r2SCAN+rVV10 run on a free-standing (111) film of 5 cation layers cut from polar orthorhombic (Pca21) HfO2, polar axis c, at -3% biaxial strain, with 1 × (OH⁻ added on the positive face and H⁺ added on the negative face) per 42 Å² cell (remark: not checked against measurements) finished: surface energy γ (mean of both faces, relative to the equally strained crystal and free H2O at 0 K) = 1.09 J m-2, energy relative to the bulk monoclinic (P21/c) phase without strain and free H2O at 0 K = 418.9 meV per cation, energy of the corresponding bulk at the same strain with respect to unstrained monoclinic (P21/c) bulk = 132.2 meV per cation
one-shot HSE06 on r2SCAN+rVV10 orbitals and geometries run on free-standing ZrO2 slab (parent phase: polar orthorhombic Pca21, orientation: (111), cation layers: 4), c-axis polarization, per 46 Å² cell: 1 extra OH⁻ on the positive side, 1 extra H⁺ on the negative side (remark: not checked against measurements) finished: surface energy γ (mean of both faces, relative to the crystal and free H2O at 0 K) = 0.91 J m-2, formation energy relative to monoclinic P21/c bulk and gas-phase H2O at 0 K = 388.7 meV per cation, total energy of the corresponding bulk phase relative to the bulk m-phase (P21/c) = 62.4 meV per cation, reaction energy relative to the bare film per pair of charges added to the surfaces, with uptake of H2O (negative if favorable) = -1.741 eV
HSE06 on r2SCAN+rVV10 geometries run on free-standing Hf0.5Zr0.5O2 slab (parent phase: polar orthorhombic Pca21, orientation: (100), cation layers: 7), Ps along c, interleaved Hf and Zr atomic layers, nothing adsorbed (remark: not checked against measurements) finished: surface energy γ (mean of both faces) = 1.45 J m-2, energy difference E − Em (m: bulk monoclinic P21/c phase) = 396.5 meV per cation, total energy of the corresponding bulk phase relative to the bulk m-phase (P21/c) = 66.5 meV per cation, ΔE_vac (P+ surface minus P− surface) = -0.25 eV